Computed values

| formula | space group | case | method | remark | result |
|---|---|---|---|---|---|
| WFePd6 | P4/mmm | Cu substituting for Fe, 1 in 4 | TM | doubtful: it includes the strain energy of another functional's geometry | substitution energy -0.66 eV |
| Ca2Pd4SnGe3 | C222 | Al substituting for Ge (4-fold site), 1 in 9 | HSE06 | doubtful: it includes the strain energy of another functional's geometry | substitution energy -0.61 eV |
| hexagonal Mo$_3$C$_2$Si | P6$_3$/mmc, #194 | W on the Mo site (WMo) (6-fold site), 1 of 24 replaced | r²SCAN | doubtful: the cells may differ in a second way, such as a distortion that only some of them made, so their differences needn't come from the stated change | substitution energy 0.18 eV |
| Y2O2BrI | P4mm | - | RS-DDH | - | calculated widest gap near the Fermi level 5.174 eV; calculated gap between filled and empty levels 5.174 eV |
| monoclinic YScIn$_2$N$_4$ | P2$_1$/m, #11 | (010) facet, film 6.6 angstroms in thickness | HSE06 | - | calculated smallest direct gap 1.205 eV |
| monoclinic K$_2$YBiS$_4$ | P2/m, #10 | neutral Y vacancy defect (VY), 32-atom host supercell | HSE06 | - | calculated widest gap near the Fermi level 2.694 eV; calculated gap between filled and empty levels 0.000 eV |
| cubic Th$_3$P$_4$ | I-43d, #220 | Se on the P site (SeP), 1 of 16 replaced | r²SCAN | - | lattice constant a 8.686 Å; mean distance from the doped site to its 9 nearest neighbours 3.143 Å; change in volume per atom 0.399 % |
| trigonal Ba$_2$Ag$_6$In | P-3m1, #164 | - | PBEsol | - | volume 23.8 Å³ per atom |
| full-Heusler FeCo$_2$Ge | - | Ag on the Co site (AgCo), 1 of 16 replaced | r²SCAN | - | density of states within about 0.4 eV of the Fermi level 0.303 states/eV per atom; spin polarisation near the Fermi level 0.14 %; net spin moment of the cell 46.14 μB; largest spin moment on one atom 3.147 μB |
| rhombohedral Zr$_8$ZnO$_9$ | R3, #146 | long dopant–dopant distance | r²SCAN | - | density of states within about 0.4 eV of the Fermi level 0.364 states/eV per atom |
| monoclinic GeTi$_3$O$_8$ | P2/m, #10 | H on the O site (HO) (site 1 of 4), H doping level: 6.25% | HSE03 | doubtful | net spin moment of the cell 0.498 μB; largest spin moment on one atom 0.327 μB |
| FePt5Zn4 | P4/mmm | (110) surface, 4.0 Å film | PBEsol+SOC | - | magnetic moment 0.35 μB per atom |
| rhombohedral MgPb$_3$SnS$_5$ | R3m, #160 | - | r²SCAN | - | electron effective mass 0.28 electron masses |
| D019 MoRh$_3$ | P6$_3$/mmc, #194 | - | HSE06 | - | density of states within about 0.4 eV of the Fermi level 0.612 states/eV per atom |
| orthorhombic WRu | Pmma, #51 | - | LDA | - | density of states within about 0.4 eV of the Fermi level 1.061 states/eV per atom |
| hexagonal Be$_3$N$_2$ | - | (10-10) facet, film 9.8 angstroms in thickness | N12-SX | doubtful: it includes the strain energy of another functional's geometry | surface energy 1.86 J/m² |